Calculations on RbBe2(BO3)F2 (R32) with r2SCAN yield a F_vib(50 K) of 97 meV per atom, a F_vib(100 K) of 95 meV per atom, a F_vib(200 K) of 85 meV per atom, a F_vib(298 K) of 70 meV per atom, a F_vib(600 K) of -7 meV per atom and a F_vib(1000 K) of -159 meV per atom.